Calculated properties

Task: estimate the band alignment (HSE06, as a correction to r²SCAN+rVV10) result for the (110) surface of MgHgGeS4 (I-4) (against: ZnO).
Answer: E_CBM − E_CBM(ZnO) at the HSE06 level 0.04 eV, HSE06 VBO for holes coming from ZnO 0.08 eV and barrier height min(Φ_e, Φ_h) from ZnO at the HSE06 level 0.04 eV